compound; space group; theory; calculated min. direct gap [eV]
LiLa2CuO2S2; P-4m2; r²SCAN+D4; 2.428